{"compound": "Mn2Fe5Co", "space_group": "I4mm, no. 107", "method": "r²SCAN", "remark": "doubtful", "average volume per atom [Å³/atom]": 12}
{"compound": "AuAgSn4", "space_group": "P1, no. 1", "method": "GGA-PBEsol", "a-axis lattice constant [Å]": 9.010, "unit-cell parameter b [Å]": 9.476, "length of lattice vector c [Å]": 9.411}
{"compound": "Hf4TiCN4", "space_group": "I4/m, no. 87", "system": "neutral C antisite on the N site, 30 atoms/cell", "method": "HSE06", "D(E) averaged from about 0.4 eV below to about 0.4 eV above EF [states/eV per atom]": 0.238}
{"compound": "RuIrO4", "space_group": "I4_1md, no. 109", "method": "MACE-MPA-0 (machine-learned potential)", "average volume per atom [Å³/atom]": 11}
{"compound": "Zr2V3Ru(10-10)", "space_group": "P6_3/mmc, no. 194", "system": "9.0 Å thick", "method": "GGA-PBEsol", "calculated band gap [eV]": 0.0}
{"compound": "Ti3Pt2NiSi3", "space_group": "P3m1", "system": "(11-20) surface, 6.1 Å film", "method": "r²SCAN+rVV10", "work function Φ [eV]": 4.3}
{"compound": "fluorite-type RaF2(111)", "system": "11.0 Å thick", "method": "mBEEF", "conduction band minimum below the vacuum level [eV]": 1.3}
{"compound": "γ-Y2Si2O7", "space_group": "P21/c", "system": "Ti substituting for Y, 1 in 8", "method": "GGA-PBEsol", "remark": "doubtful: the cell isn't fully relaxed", "net magnetic moment of the simulation cell (spin only) [μB]": 1, "maximum local spin moment [μB]": 0.713}
{"compound": "WC-type NbN", "space_group": "P-6m2", "system": "Zn substituting for Nb, 5.56% Zn", "method": "GGA-PBEsol", "D(E) averaged from about 0.4 eV below to about 0.4 eV above EF [states/eV per atom]": 0.239}
{"compound": "Cd5ZnS2Se4(10-10)", "space_group": "P31m, no. 157", "system": "6.3 Å thick", "method": "HSE06", "calculated Eg^dir [eV]": 2.744}
{"compound": "InGa2AlAs4", "space_group": "C2/m", "system": "neutral As-on-Ga antisite, 32-atom cell", "method": "WC", "D(E) averaged from about 0.4 eV below to about 0.4 eV above EF [states/eV per atom]": 0.357}
{"compound": "InGa3PSb3", "space_group": "P1, no. 1", "system": "As-on-Sb substitution (next to 3 Ga and 1 In), site fraction 1/12", "method": "GAM", "remark": "doubtful: it includes the strain energy of another functional's geometry", "substitution energy E_sub [eV]": -0.3}
{"compound": "LaCrP2O8", "space_group": "P-3", "method": "r²SCAN+rVV10", "maximum local spin moment [μB]": 2.550}
{"compound": "SrSiV2O8", "space_group": "P-3, no. 147", "method": "HISS", "calculated band gap [eV]": 5.3}
{"compound": "1T-SiTe2", "space_group": "P-3m1", "system": "Re substituting for Si, 25% Re", "method": "optB88-vdW", "D(E) averaged from about 0.4 eV below to about 0.4 eV above EF [states/eV per atom]": 0.693}
{"compound": "AuCuSi(110)", "space_group": "F-43m, no. 216", "system": "4.0 Å thick", "method": "HSE06", "work function Φ [eV]": 4.7}
{"compound": "In2Sb2Se3Te3", "space_group": "P1, no. 1", "system": "isolated sheet, 1L", "method": "r²SCAN+D3(BJ)", "remark": "doubtful: it includes the strain energy of another functional's geometry", "enthalpy of formation [eV per atom]": -0.3}
{"compound": "LaRhPdP2", "system": "(100)-cut slab, roughly 8 angstroms thick, using the ordered phase's crystallographic axes, outermost lanthanum atoms replaced by yttrium", "method": "PBEsol+SOC", "D(E) averaged from about 0.2 eV below to about 0.2 eV above EF [states/eV per atom]": 0.612}
{"compound": "Sr3BSbO3", "space_group": "P6_3/mmc, no. 194", "system": "Sn-on-Sb substitution, site fraction 1/6", "method": "r²SCAN", "a-axis lattice constant [Å]": 5.344, "length of lattice vector c [Å]": 13.76, "doped-site bond distance d_avg, averaged over the 8 nearest neighbours [Å]": 3.465, "change in average atomic volume [%]": 0.646}
{"compound": "Rb2NaMnO4(010)", "space_group": "P2_1/m, no. 11", "system": "14.9 Å thick", "method": "r²SCAN", "specific surface energy [J/m2]": 0.4}
{"compound": "C15 TiCr2", "system": "Y-on-Cr substitution, site fraction 1/16", "method": "HSE06", "D(E) averaged from about 0.4 eV below to about 0.4 eV above EF [states/eV per atom]": 0.527}
{"compound": "ordered In0.75Ga0.25Se", "space_group": "P1, no. 1", "system": "neutral vacancy on the Se sublattice (site 2 of 8), 32 atoms per supercell, pure elements as reference", "method": "PET-OMat-S+D3(BJ) (machine-learned potential)", "defect formation enthalpy ΔHf [eV]": 2.2}
{"compound": "TiSn2", "space_group": "Fddd, no. 70", "method": "r²SCAN", "a-axis lattice constant [Å]": 5.713, "unit-cell parameter b [Å]": 9.760, "length of lattice vector c [Å]": 19.28}
{"compound": "La2CoAlO6(11-20)", "space_group": "R-3, no. 148", "system": "5.4 Å thick", "method": "BLYP", "remark": "doubtful", "ionization potential [eV]": 4.6}